Calculated properties

| Compound | Case | Method | Remark | Result |
|---|---|---|---|---|
| bare Rh(111) surface | Cl atom (in Cl2Si; bonded to Si, and to Rh of the surface; one of 2 alike) of reacted Si2Cl6 (split into 2 × Cl2Si (on Rh) and 2 × Cl (on Rh)), at a coverage of 1.01/nm² | r2SCAN+rVV10 | other products may be lower | chlorine–silicon bond length 2.15 angstrom; chlorine–rhodium bond distance to the surface 2.58 angstrom; height along the surface normal, measured from the adsorbate-free slab's topmost heavy atom 2.6 angstrom |
| MgO with a hydroxylated (111) face carrying bridging OH at an areal density of 13.1 nm⁻² | Cl atom (bonded to Si; accepting 2 H bonds from O; one of 2 alike) of intact adsorbed SiCl4, at a coverage of 1.09/nm² | r2SCAN+rVV10 | a bond of the surface opens | chlorine–silicon bond length 2.29 angstrom; min. accepted H-bond length (H···A, donor O) 2.26 angstrom; height along the surface normal, measured from the adsorbate-free slab's topmost heavy atom 2.8 angstrom |
| amorphous Al2O3 surface with OH at an areal density of 7.2 nm⁻² | Cl atom (bonded to Si) of intact adsorbed Si(nPr)Cl3, at a coverage of 0.90/nm² | r2SCAN+rVV10 | one small patch, and a learned potential made the glass; the surface is metastable, as it has a lower form; at best metastable, as a reacted form is lower; a bond of the surface opens | chlorine–silicon bond length 2.08 angstrom; height along the surface normal, measured from the adsorbate-free slab's topmost heavy atom 0.8 angstrom |
| Mo(110)-(2×1) with 0.5 ML of O in threefold hollow sites | Cl atom (in C3H7Cl2Si; bonded to Si; one of 2 alike) of reacted Si(nPr)Cl3 (split into C3H7Cl2Si (on O) and Cl (on Mo)), at a coverage of 0.89/nm² | r2SCAN+rVV10 | other products may be lower | chlorine–silicon bond length 2.04 angstrom; height along the surface normal, measured from the adsorbate-free slab's topmost heavy atom 2.7 angstrom |
| gaseous trichloro(methyl)silane (SiMeCl3) | Cl atom (bonded to Si; one of 3 alike), gas phase, single molecule | r2SCAN+rVV10 | - | chlorine–silicon bond length 2.04 angstrom |
| α-cristobalite SiO2(101) slab with single (Q3) silanols at a coverage of 4.9 nm⁻² | Cl atom (in Cl2HOSi; bonded to Si; one of 2 alike) of the adsorbed product of the step O-SiCl3* + H2O → O-SiCl2(OH)* + HCl (earlier: SiCl4 binds at O-H and loses Cl as HCl), at a coverage of 0.61/nm² | r2SCAN+rVV10 | the product may have lower forms | chlorine–silicon bond length 2.03 angstrom; height along the surface normal, measured from the adsorbate-free slab's topmost heavy atom 2.0 angstrom |
| bare, unpassivated (001) surface of the C54 polymorph of TiSi2 | Cl atom (in Cl3Si; bonded to Si) of reacted SiCl4 (split into Cl3Si (on Si and Ti) and Cl (on Ti)), at a coverage of 0.64/nm² | r2SCAN+rVV10 | the thin slab distorts; the surface is metastable, as it has a lower form; other products may be lower | chlorine–silicon bond length 2.05 angstrom; height along the surface normal, measured from the adsorbate-free slab's topmost heavy atom 3.8 angstrom |
| hydroxylated monoclinic ZrO2(-111), with 4.5 bridging OH per nm² | Cl atom (in Cl2HSi; bonded to Si, and to Zr of the surface) of reacted SiHCl3 (split into Cl2HSi (on O and Zr) and Cl (on Zr)), coverage 0.75 per nm² | r2SCAN+rVV10 | other products may be lower | chlorine–silicon bond length 2.21 angstrom; chlorine–zirconium bond distance to the surface 2.83 angstrom; height along the surface normal, measured from the adsorbate-free slab's topmost heavy atom 1.1 angstrom |
| bare Ru(0001) surface | Cl atom (in Cl2Si; bonded to Si, and to Ru of the surface) of reacted SiHCl3 (split into Cl2Si (on Ru), H (on Ru) and Cl (on Ru)), at a coverage of 0.99/nm² | r2SCAN+rVV10 | other products may be lower | chlorine–silicon bond length 2.21 angstrom; chlorine–ruthenium bond distance to the surface 2.52 angstrom; height along the surface normal, measured from the adsorbate-free slab's topmost heavy atom 2.5 angstrom |